a learned potential, which relaxed it where DFT didn't gives Hf₂In₃CF₂ [P3̄m1, no. 164] a volume, as a learned potential alone relaxes it of 19.10 Å³ per atom, a formation energy, as a learned potential alone relaxes it of -1.399 eV per atom and an energy above rivals, as a learned potential alone relaxes it of 226 meV per atom.

r2SCAN+rVV10 predicts that KBO2 [R-3c] has a calculated least direct gap of 4.82 eV.

r²SCAN predicts that Mn3AuZn [I4mm] has a volume of 15.1 Å³ per atom.

r²SCAN gives Li₇Sr₂Pt [R3m, no. 160] a volume of 24.7 Å³ per atom.

r2SCAN+rVV10 gives Ge2Sb2TeSe2S2 [P-3m1] a lowest optical vibration at Γ of -58 cm⁻¹ and a highest vibration at Γ, with the longitudinal shift of 261 cm⁻¹.

r2SCAN+rVV10 gives Si2SBr2 [Cmcm] a density of 2.93 g/cm³, an energy above competing phases of 65 meV/atom and a cohesive energy of 3.74 eV/atom.

self-consistent phonons (a learned potential corrected by r2SCAN, on DFT's structure as the potential relaxed it when warm) gives skutterudite Sn₃Ir₂Se₃ (temperature: 300) a lowest static frequency in the superlattice at 300 K by SCPH in a potential corrected to r2SCAN of 41 cm⁻¹, a static frequency of the softest mode that doubles the cell at 300 K by SCPH in a potential corrected to r2SCAN of 41 cm⁻¹, a static frequency of the lowest optical mode at Γ at 300 K by SCPH in a potential corrected to r2SCAN of 57 cm⁻¹, an anharmonicity σ at 300 K by SCPH in a potential corrected to r2SCAN of 0.16, a volume at 300 K by SCPH in a potential corrected to r2SCAN of 23.11 Å³ per atom and a vibrational free energy at 300 K by SCPH in a potential corrected to r2SCAN of -26.8 meV per atom.

r2SCAN+rVV10 predicts that CsNbO₂F₂ [P4/mmm, no. 123] has a net moment of 0.00 μB per atom.

r²SCAN gives NbO2(CNO) [C2] an electronic permittivity of 4.15.

a learned potential, quasi-harmonic to first order, on a structure that the potential relaxed and DFT didn't predicts that LaRu₄Ir₄Ga₈ [I4/mmm, no. 139] has a thermal expansion along c at 300 K by a learned potential of 10.7 10⁻⁶/K.

r²SCAN predicts that Ba₂Mn₂SbAsF₂ [P4mm, no. 99] has a holes' distance to the next band at their edge of 0.00 eV, an electrons' least distance to the next band, among the states near their edge of 0.00 eV and a holes' least distance to the next band, among the states near their edge of 0.00 eV.

PBEsol gives CaPt₃P [P4mm, no. 99] a coherence length without defects of 212 nm, a product of λ and the phonons' mean square energy of 214 meV², a spread of the superconducting gap over the Fermi surface of 46 %, a London penetration depth without defects of 51 nm and a logarithmic mean energy of the phonons that couple of 13.0 meV.

r2SCAN+D4 gives BiSI [P4/mmm, no. 123] a density-of-states mass of the electrons of 0.36 mₑ, an electrons' least distance to the next band, among the states near their edge of 0.03 eV, an electron mass in the lightest direction of 0.04 mₑ, an electron mass in the heaviest direction of 0.37 mₑ, an electrons' distance to the next band at their edge of 0.06 eV and a density-of-states mass of the holes of 1.62 mₑ.

r²SCAN gives BaPdGe [P2₁3, no. 198] a density of 6.67 g/cm³, an energy above competing phases of -105 meV/atom, a cohesive energy of 4.16 eV/atom and a states at Fermi level of 0.22 per eV per atom.

r2SCAN+rVV10 predicts that KAlAs₂O₇ [P1̄, no. 2] has a density of 3.76 g/cm³, an energy above competing phases of -23 meV/atom and a cohesive energy of 4.82 eV/atom. In the lab, it shows a density of 3.712 g/cm³ (triclinic, calculated from lattice parameters, X-ray diffraction).

vdW-DF-cx predicts that GeSiBr [P-3m1] has a volume of 25.9 Å³ per atom.

r2SCAN+rVV10 gives ZrOF₂·2H₂O [Pnnm, no. 58] a volume of 10.2 Å³ per atom.

r²SCAN predicts that ScAu2Si2 [I4/mmm] has a calculated band gap of 0.00 eV.

r2SCAN+rVV10 predicts that ordered CuTe₀.₅Se₀.₅ [P4mm, no. 99] has a net moment of 0.00 μB per atom.

r²SCAN predicts that NaNO₃ [Ama2, no. 40] has an energy above competing phases of 33 meV/atom.

r²SCAN predicts that Tb₃AuSnS₇ [P6₃, no. 173] has a density of 6.44 g/cm³ and an energy above competing phases of 37 meV/atom.

r2SCAN+rVV10 gives La₃MgCl₃ [Pm3̄m, no. 221] a volume of 31.4 Å³ per atom.

r2SCAN+rVV10 predicts that KRuAs [P4/nmm, no. 129] has a density of 5.27 g/cm³, an energy above competing phases of -13 meV/atom, a cohesive energy of 4.00 eV/atom and a states at Fermi level of 0.21 per eV per atom.

r2SCAN+rVV10, for the best-conducting or the mean polarisation gives LuCI [C2/m] an energy of the lowest plasmon for the best-conducting or the mean polarisation of 2.29 eV.